Computed values

1. tetragonal Sc<sub>2</sub>TaIr<sub>9</sub> (P4/mmm, tetragonal): r2SCAN compression modulus 288 GPa